Compound  Symmetry  Case  Functional  Remark  Result
Pb₆HgZnSe₈  P2/m  -  DFT (PBE)  -  cell length a 7.611 Å; length of lattice vector b 4.429 Å; lattice parameter c 14.43 Å; density 7.534 g/cc; avg. NN distance r_NN 2.772 Å; interaxial angle β in the conventional cell 104.0 degrees
SrHfRu₂Ge₂  Pmn2₁  +1% uniaxial strain along [010]  DFT (PBE)  -  cell length a 4.421 Å; length of lattice vector b 7.479 Å; lattice parameter c 7.116 Å; density 8.659 g/cc; avg. NN distance r_NN 2.616 Å; distance from ruthenium to the closest atom in its first coordination shell 2.495 Å
CuGaAl  Fmmm  -  DFT (PBEsol)  -  cell length a 4.871 Å; length of lattice vector b 8.499 Å; lattice parameter c 8.503 Å; density 6.048 g/cc; avg. NN distance r_NN 2.527 Å; distance from gallium to the closest atom in its first coordination shell 2.578 Å
ordered HgS₀.₅Te₀.₅  P3m1  +0.5% biaxial strain in the (0001) plane  DFT (PBEsol)  -  cell length a 4.403 Å; lattice parameter c 7.181 Å; density 7.725 g/cc; avg. NN distance r_NN 2.623 Å; distance from tellurium to the closest atom in its first coordination shell 2.776 Å; longest Te–neighbour distance in the first coordination sphere 2.821 Å
SrBi₂Ni₂O₇  C2  -  PBE+U  -  cell length a 9.777 Å; length of lattice vector b 5.410 Å; lattice parameter c 8.358 Å; interaxial angle β in the conventional cell 112.8 degrees
Be₃CS  P3m1  -3.6% biaxial strain in the (0001) plane  PBE+D3(BJ)  -  cell length a 3.010 Å; lattice parameter c 5.900 Å; density 2.550 g/cc; avg. NN distance r_NN 1.864 Å; distance from beryllium to the closest atom in its first coordination shell 1.820 Å; out-of-plane strain normal to (0001) -1.796 %
FeCoPtNi  Pmmm  at 4.5 GPa  DFT (PBE)  -  cell length a 3.612 Å; length of lattice vector b 3.629 Å; lattice parameter c 3.716 Å; density 12.57 g/cc; avg. NN distance r_NN 2.560 Å; distance from cobalt to the closest atom in its first coordination shell 2.560 Å
NiVF5  C2/c  -  PBE+U  -  cell length a 8.649 Å; length of lattice vector b 6.263 Å; lattice parameter c 7.586 Å; interaxial angle β in the conventional cell 116.7 degrees
TiIrSi₂  Pmc2₁  -  DFT (PBEsol)  -  cell length a 3.820 Å; length of lattice vector b 4.641 Å; lattice parameter c 6.274 Å; density 8.846 g/cc; avg. NN distance r_NN 2.392 Å
Hf4S7Se  R3m  -  DFT (PBE)  -  cell length a 7.415 Å; lattice parameter c 17.98 Å; density 5.919 g/cc; avg. NN distance r_NN 2.570 Å
double perovskite La2CrFeO6  R-3  -1% uniaxial strain along [0001]  DFT (PBE)  not the ground state  cell length a 5.624 Å; lattice parameter c 13.26 Å; density 6.604 g/cc; avg. NN distance r_NN 2.073 Å; distance from iron to the closest atom in its first coordination shell 2.026 Å; longest Fe–neighbour distance in the first coordination sphere 2.026 Å
TiWSi₄  Amm2  -2% uniaxial strain along [100]  DFT (PBEsol)  -  cell length a 3.796 Å; length of lattice vector b 3.378 Å; lattice parameter c 12.85 Å; density 6.934 g/cc; avg. NN distance r_NN 2.537 Å; distance from titanium to the closest atom in its first coordination shell 2.592 Å